Simulation summary

thermal atomic layer deposition of Rh on Rh(100) using Rh(CH2CHCH2)3, O2 and H2, pulsed in that order, doses: 10 Pa for 2 s then 100 Pa for 10 s then 100 Pa for 10 s, with 5 s purges by a mean-field microkinetic model on RPBE//rev-vdW-DF2 (worse than guessing on published processes) (remark: this model missed its lab check; the precursor already loosens a ligand as it lands; the model has no sink for the precursor's carbon, so any that stays limits growth; saturation is unsure, as dense layers rebuild the surface; etching; that may be false, as this functional puts deposition too far uphill; the outcome rests on a by-product's vapour pressure, which is very unsure; etching may be this functional's error) -> net GPC (Rh, 400 °C) -1.2 atoms/nm²